DFT results

Sc2MgCo9 (R-3m, No. 166) by r²SCAN -> Sc 3d contribution to N(EF) in states per eV per Sc atom 0.45, Co 3d contribution to N(EF) in states per eV per Co atom 0.80
Ba3Zn4Ge4 (Immm, No. 71) by r²SCAN -> Ba 5d contribution to N(EF) in states per eV per Ba atom 0.35, Zn 3d contribution to N(EF) in states per eV per Zn atom 0.006, Ge 4s contribution to N(EF) in states per eV per Ge atom 0.006, Ge 4p contribution to N(EF) in states per eV per Ge atom 0.22
HfCuGa (P63/mmc, No. 194) by r²SCAN -> Hf 5d contribution to N(EF) in states per eV per Hf atom 1.16, Cu 3d contribution to N(EF) in states per eV per Cu atom 0.24, Ga 4s contribution to N(EF) in states per eV per Ga atom 0.005, Ga 4p contribution to N(EF) in states per eV per Ga atom 0.37
ordered YIn0.8Al0.2 (P4/mmm, No. 123) by r²SCAN -> Y 4d contribution to N(EF) in states per eV per Y atom 0.58, In 5s contribution to N(EF) in states per eV per In atom 0.049, In 5p contribution to N(EF) in states per eV per In atom 0.18, Al 3p contribution to N(EF) in states per eV per Al atom 0.15
La3Ir4Ge4 (Immm, No. 71) by r²SCAN -> La 5d contribution to N(EF) in states per eV per La atom 0.50, La 4f contribution to N(EF) in states per eV per La atom 0.085, Ir 5d contribution to N(EF) in states per eV per Ir atom 0.38, Ge 4s contribution to N(EF) in states per eV per Ge atom 0.029, Ge 4p contribution to N(EF) in states per eV per Ge atom 0.36
La8CoRh2Ir (P2/m) by r²SCAN -> La 5d contribution to N(EF) in states per eV per La atom 0.85, La 4f contribution to N(EF) in states per eV per La atom 0.082, Co 3d contribution to N(EF) in states per eV per Co atom 0.30, Rh 4d contribution to N(EF) in states per eV per Rh atom 0.13, Ir 5d contribution to N(EF) in states per eV per Ir atom 0.093
Zr4GeP (P4/mcc, No. 124) by r²SCAN -> Zr 4d contribution to N(EF) in states per eV per Zr atom 0.41, Ge 4s contribution to N(EF) in states per eV per Ge atom 0.006, Ge 4p contribution to N(EF) in states per eV per Ge atom 0.078, P 3p contribution to N(EF) in states per eV per P atom 0.069
YAu3Ga3 (P21/m, No. 11) by r²SCAN -> Y 4d contribution to N(EF) in states per eV per Y atom 0.64, Au 5d contribution to N(EF) in states per eV per Au atom 0.094, Ga 4s contribution to N(EF) in states per eV per Ga atom 0.081, Ga 4p contribution to N(EF) in states per eV per Ga atom 0.38
Ta6AlGe (Pm-3, No. 200) by r²SCAN -> Ta 5d contribution to N(EF) in states per eV per Ta atom 1.46, Al 3p contribution to N(EF) in states per eV per Al atom 0.48, Ge 4s contribution to N(EF) in states per eV per Ge atom 0.042, Ge 4p contribution to N(EF) in states per eV per Ge atom 0.24
Sc3Ni4Sn2Si2 (Immm) by r²SCAN -> Sc 3d contribution to N(EF) in states per eV per Sc atom 0.54, Ni 3d contribution to N(EF) in states per eV per Ni atom 0.42, Sn 5s contribution to N(EF) in states per eV per Sn atom 0.012, Sn 5p contribution to N(EF) in states per eV per Sn atom 0.30, Si 3p contribution to N(EF) in states per eV per Si atom 0.27
Ca2RhPt3As4 (P-4m2) by r²SCAN -> Ca 3d contribution to N(EF) in states per eV per Ca atom 0.31, Rh 4d contribution to N(EF) in states per eV per Rh atom 1.46, Pt 5d contribution to N(EF) in states per eV per Pt atom 0.45, As 4s contribution to N(EF) in states per eV per As atom 0.071, As 4p contribution to N(EF) in states per eV per As atom 0.48
Y5Te3 (P63/mcm) by r2SCAN+rVV10 -> Y 4d contribution to N(EF) in states per eV per Y atom 0.70, Te 5s contribution to N(EF) in states per eV per Te atom 0.007, Te 5p contribution to N(EF) in states per eV per Te atom 0.055